Calculated properties

A surface Si atom (bonded to 3 O, and to N of the adsorbate; 1.3 Å below the adsorbate-free surface's top heavy atom; one of 3 alike) beside reacted Hf(NEtMe)4 (split into C6H16HfN2 (on O and Si) and 2 × C3H8N (on Si)) on dried amorphous SiO2 substrate with exposed, strained silicon sites and 1.4 × 10¹⁴ free OH groups per cm² (adsorbate coverage of 0.69 per nm²) was studied in r²SCAN+rVV10 (remark: one small patch, and a learned potential made the glass; the surface is metastable, as it has a lower form; other products may be lower), where its distance from Si to its nearest bonded O neighbour equals 1.61 angstrom, its largest bond length d(Si–O) equals 1.65 angstrom and its length of the Si-N bond to the adsorbed species equals 1.70 angstrom.